According to PBEsol on HSE06 geometries, the complex formed by a Si-site vacancy and H at an interstitial site (V_Si–Hᵢ) in beta-silicon carbide (3C structure, net charge -1, electron spin 1, approximate point group C3v) has a total spin population on the C atoms of 1.81 electrons, a total spin population on the H atoms of 0.04 electrons and a total spin population on the Si atoms of 0.15 electrons.